Q: What does DFT-r2SCAN give for interstitial O in amorphous InGaZnO4 (cooled at 270 K/ps) (at a site where it rests at charge 0 as a peroxide ion, with O bonded to Ga at 2.10 Å, In at 2.19 Å, Ga at 2.28 Å, and O bonded to In at 2.22 Å, In at 2.24 Å, Fermi level at the conduction band minimum, against ½O2) (remark: a learned potential made the glass; not checked against measurements, and a related check on crystals missed; a single hole may be bound too weakly; one site in one model; includes a lasting rearrangement of the glass)?
A: The formation energy (charge -1) is -0.29 eV.

Task: estimate the DFT-HSE06 result for Cl_O in amorphous In-Ga-Zn-O (In:Ga:Zn = 3:1:1) (on O site, pre-defect bond distances to Ga/In/In = 1.83/2.07/2.20 Å, E_C − E_F = 0, w.r.t. ½Cl2 and ½O2) (remark: a learned potential made the glass; not checked against measurements; one site in one model; includes a lasting rearrangement of the glass).
Answer: formation energy (charge -1) 3.49 eV

Task: estimate the DFT-HSE06 result for Cl_O in amorphous In-Ga-Zn-O (In:Ga:Zn = 2:1:2) (nearest neighbors of the original O atom: Ga (1.94 Å), Zn (1.98 Å), Zn (1.99 Å), In (2.22 Å), E_F = E_C, vs. ½Cl2 and ½O2) (remark: a learned potential made the glass; not checked against measurements; one site in one model; in a larger cell the conduction band may take its electrons; includes a lasting rearrangement of the glass).
Answer: formation energy (charge -1) 3.75 eV

Task: estimate the r²SCAN+rVV10//rev-vdW-DF2 result for CHNH adsorbed on Si-terminated C54-TiSi2(111) (remark: the same calculation in rev-vdW-DF2 missed its lab check).
Answer: formation energy (against CH4(g), NH3(g) and H2(g)) 1.21 eV

Q: What does optB88-vdW//rev-vdW-DF2 give for Ru(acac)(CO) adsorbed on Ru/Si-terminated CsCl-type RuSi(110) (acac: acetylacetonate) (remark: the same calculation in rev-vdW-DF2 missed its lab check)?
A: The formation energy (against Ru(s), CH4(g), H2O(g) and H2(g)) is 5.84 eV.

Q: What does RPBE give for the surface vacancy defect (V_Mo) on BCC molybdenum (321) (unreconstructed surface) (remark: not checked against measurements)?
A: The formation energy (against the bulk) is 0.50 eV.

Q: What does HISS give for oxygen vacancy near the a-HfO2/a-InGa3Zn2O8 interface (mixed Ga/In coordination (2 Ga, 1 In), 5.0 Å inside a-InGa3Zn2O8 from interface 2, E_F at the top of the a-InGa3Zn2O8 valence band, μ set by molecular O2) (remark: one site in one model; not checked against measurements)?
A: The formation energy (charge 0) is 4.20 eV.

Q: What does r²SCAN+rVV10//rev-vdW-DF2 give for Co(CH3CH(CH3)NC(CH3)NC(CH3)CH3)* on Co/Si-terminated CoSi(100) (remark: the same calculation in rev-vdW-DF2 missed its lab check; the energy of spin polarization is rev-vdW-DF2's; the slab's lower magnetic state isn't used)?
A: The formation energy (against Co(s), CH4(g), NH3(g) and H2(g)) is 6.77 eV.

Task: estimate the optB88-vdW//rev-vdW-DF2 result for ring-C5 adsorbed on Ir(111) (ring-C5: a ring of bare carbon atoms) (remark: the same calculation in rev-vdW-DF2 missed its lab check).
Answer: formation energy (against CH4(g) and H2(g)) 10.50 eV

Q: What does r²SCAN+rVV10//rev-vdW-DF2 give for SiClN(CH3)2 on the Mo/Si-terminated (110) surface of tetragonal MoSi2 (remark: the same calculation in rev-vdW-DF2 missed its lab check)?
A: The formation energy (against CH4(g), NH3(g), SiH4(g), HCl(g) and H2(g)) is -0.74 eV.

Task: estimate the HISS result for N_O in amorphous In-Ga-Zn-O (In:Ga:Zn = 2:1:3) (nearest neighbors of the original O atom: Ga (1.86 Å), Zn (1.99 Å), Zn (2.07 Å), In (2.24 Å), E_F = E_C, vs. ½N2 and ½O2) (remark: a learned potential made the glass; not checked against measurements, and a related check on crystals missed; a single hole may be bound too weakly; one site in one model).
Answer: formation energy (charge 0) 5.01 eV

Q: What does RPBE//rev-vdW-DF2 give for NH2 adsorbed on Al/Ir-terminated IrAl(110) (remark: the same calculation in rev-vdW-DF2 missed its lab check)?
A: The formation energy (against NH3(g) and H2(g)) is -0.02 eV.

Q: What does r²SCAN+rVV10//rev-vdW-DF2 give for CF on C/Ru(0001) at an C precoverage of 3.9 atoms/nm² (1.02 nm² of surface per periodic cell) (remark: the same calculation in rev-vdW-DF2 missed its lab check on clean surfaces; the search may have missed a lower arrangement of the layer)?
A: The formation energy (against CH4(g), HF(g) and H2(g)) is 1.65 eV and the change in adsorption energy from the clean surface (positive if weaker) is 0.53 eV.

Q: What does DD-PBE0 give for F_O in amorphous In-Ga-Zn-O (In:Ga:Zn = 1:3:2) (O position with an original first shell of Ga at 1.84 Å, Zn at 1.89 Å and In at 2.16 Å, E_C − E_F = 0, w.r.t. ½F2 and ½O2) (remark: a learned potential made the glass; not checked against measurements; one site in one model; may include the glass's own relaxation)?
A: The formation energy (charge +1) is -0.11 eV.

Task: estimate the RPBE//rev-vdW-DF2 result for CH2CHC adsorbed on Si-terminated ZrSi2(021) (axes c < a < b) (remark: the same calculation in rev-vdW-DF2 missed its lab check).
Answer: formation energy (against CH4(g) and H2(g)) 3.90 eV

Q: What does rev-vdW-DF2 give for cyclo[CH(SiCl2)CHCHCHCH] adsorbed on Si-terminated IrSi(011) (axes b < a < c) (remark: this method missed its lab check)?
A: The formation energy (against HCl(g), SiH4(g), CH4(g) and H2(g)) is 1.27 eV.